formula  space group  case  theory  volume [Å^3/atom]
ordered SiSe1.5S0.5  Fmm2  -  HSE06  21.2
Ag3CuSe6Si2  P1  1 GPa  r²SCAN  23.2